Computed values

Calculations on interstitial P in 3C-SiC (F-43m) (charge +5, no free-carrier scattering, 1e20 defects/cm³) with PBEsol (partly with r²SCAN force constants) + T-matrix and Boltzmann transport (remark: the same calculation in r2SCAN missed its lab check on dopants that give free carriers; the defect's scattering is probably a little low; may not be converged in the phonon mesh) yield a κ_L at 200 K of 219 W m-1 K-1, a κ_L at 400 K of 126 W m-1 K-1 and a κ_L at 600 K of 92.9 W m-1 K-1.